Calculated properties

Task: estimate the SevenNet-l3i5 (machine-learned potential) result for rhombohedral Co<sub>5</sub>Cu<sub>2</sub> in #166.
Answer: enthalpy of formation 0.03 eV per atom

Task: estimate the HSE06 result for orthorhombic Ti<sub>6</sub>W<sub>3</sub>Co<sub>2</sub>Ni in #65 (remark: doubtful: a missing or small moment may come from starting with too little spin, or none).
Answer: enthalpy of formation -0.06 eV per atom

Task: estimate the r2SCAN result for trigonal Cd<sub>6</sub>Zn<sub>6</sub>S<sub>9</sub>TeSe<sub>2</sub> in #157.
Answer: enthalpy of formation -0.81 eV per atom

Task: estimate the HSE06 result for orthorhombic BeZn<sub>2</sub>Te<sub>3</sub> in #44.
Answer: enthalpy of formation -0.56 eV per atom

Task: estimate the HSE06 result for tetragonal FeCoNi<sub>8</sub> in #83.
Answer: enthalpy of formation -0.15 eV per atom

Task: estimate the HSE06 result for cubic Li<sub>3</sub>NbO<sub>4</sub> in #217 (remark: doubtful: it includes the strain energy of another functional's geometry).
Answer: enthalpy of formation -2.55 eV per atom

Task: estimate the optPBE-vdW result for cubic FeRhCoGa in #216 (remark: doubtful: it includes the strain energy of another functional's geometry).
Answer: enthalpy of formation -0.27 eV per atom

Q: What does HSE06+D3(BJ) give for monoclinic Zr<sub>4</sub>TaS<sub>10</sub> in #12 (remark: doubtful: it includes the strain energy of another functional's geometry)?
A: The enthalpy of formation is -1.70 eV per atom.

Task: estimate the PBEsol result for hexagonal Zr<sub>2</sub>V<sub>3</sub>Ir in #194.
Answer: enthalpy of formation -0.42 eV per atom

Task: estimate the r2SCAN result for Pt3CuAl2 in P4/mmm.
Answer: enthalpy of formation -0.82 eV per atom

Task: estimate the HSE06 result for tetragonal In<sub>4</sub>AsPSb<sub>2</sub> in #82.
Answer: enthalpy of formation -0.27 eV per atom

Task: estimate the r2SCAN-L result for orthorhombic VMo in #59 (remark: doubtful: it includes the strain energy of another functional's geometry).
Answer: enthalpy of formation -0.09 eV per atom

Q: What does optPBE-vdW give for tetragonal CaPd<sub>4</sub>Sn<sub>2</sub> in #140 (remark: doubtful: it includes the strain energy of another functional's geometry)?
A: The enthalpy of formation is -0.62 eV per atom.

Q: What does vdW-DF-cx give for YInO3 in Pnma (remark: doubtful: it includes the strain energy of another functional's geometry)?
A: The enthalpy of formation is -2.72 eV per atom.

Q: What does PBEsol give for tetragonal Nb<sub>5</sub>Al<sub>3</sub> in #140?
A: The enthalpy of formation is -0.25 eV per atom.

Q: What does MS-B86bl give for trigonal In<sub>2</sub>Al<sub>2</sub>PAs<sub>3</sub> in #156 (remark: doubtful: it includes the strain energy of another functional's geometry)?
A: The enthalpy of formation is -0.37 eV per atom.

Q: What does MACE-MPA-0 (machine-learned potential) give for orthorhombic MgCd<sub>3</sub>S<sub>3</sub>Se in #47?
A: The enthalpy of formation is -0.70 eV per atom.

Q: What does r2SCAN+SOC give for monoclinic Sr<sub>2</sub>InSn in #11 (remark: doubtful: it includes the strain energy of another functional's geometry)?
A: The enthalpy of formation is -0.71 eV per atom.

Q: What does PBEsol give for tetragonal Rb<sub>2</sub>PdH<sub>2</sub> in #139?
A: The enthalpy of formation is -0.22 eV per atom.

Task: estimate the PBEsol result for CaPdSeO6 in P312.
Answer: enthalpy of formation -1.28 eV per atom

In experiments on NiSe (phase not stated), the formation enthalpy is -14.1 kcal/mol, or -0.306 eV/atom (298 K).
Task: estimate the optB86b-vdW result for rhombohedral NiSe in #166 (remark: doubtful: it includes the strain energy of another functional's geometry).
Answer: enthalpy of formation -0.26 eV per atom

Q: What does OFR2 give for Hf2AlSi2 in Immm (remark: doubtful: it includes the strain energy of another functional's geometry)?
A: The enthalpy of formation is -0.64 eV per atom.

Q: What does r2SCAN give for orthorhombic Ti<sub>2</sub>Zn<sub>5</sub>Si in #55?
A: The enthalpy of formation is -0.34 eV per atom.

Q: What does PBEsol give for triclinic Sb<sub>4</sub>Te<sub>4</sub>SeS<sub>3</sub> in #1?
A: The enthalpy of formation is -0.13 eV per atom.